Computed values

## CoAuS2 (R-3m)
HSE06 + SOC results
Seebeck coefficient α at 600 K without doping: -166 uV/K

## PdNb2Se2S4 (C2/m, monoclinic)
r²SCAN + SOC results
remark: The undoped crystal's own electrons and holes change the coefficient by 10 μV/K or more up to 10²¹ per cm³ at 300 K, up to 10²¹ at 600 K and up to 10²¹ at 900 K, and the second set's often at heavier doping and lower temperature too. Those values, of which some even have their sign reversed, hang on the overlap, and on giving electrons and holes the same relaxation time. r2SCAN can close a real gap
intrinsic thermopower along the third most conductive direction at 300 K: -2 uV/K

## AgYBaSe2S (Cmcm, orthorhombic)
HSE06 + SOC results
Seebeck coefficient α at 900 K without doping: -255 uV/K

## In2O3 (Pnma)
HSE06 + SOC results
Seebeck coefficient α at 900 K without doping: -848 uV/K

## BeRh5Mg2B2 (P4/mbm, tetragonal)
r²SCAN + SOC results
remark: The undoped crystal's own electrons and holes change the coefficient by 10 μV/K or more up to 10²¹ per cm³ at 300 K, up to 10²¹ at 600 K and up to 10²¹ at 900 K, and the second set's often at heavier doping and lower temperature too. Those values hang on the overlap, and on giving electrons and holes the same relaxation time. r2SCAN can close a real gap
Seebeck tensor component Saa at 300 K without doping: -7 uV/K
Seebeck tensor component Saa at 600 K without doping: -9 uV/K
Seebeck tensor component Saa at 900 K without doping: -7 uV/K
Seebeck coefficient Sc of the undoped material at 300 K: 5 uV/K

## Bi4As2S3 (P-3m1, trigonal)
HSE06 + SOC results
Seebeck tensor component Saa at 900 K without doping: 12 uV/K

## ordoñezite (ZnSb2O6)
r²SCAN + SOC results
Seebeck coefficient α at 900 K without doping: -668 uV/K

## LaInPO (R-3m)
r²SCAN + SOC results
Seebeck coefficient Sc of the undoped material at 900 K: 259 uV/K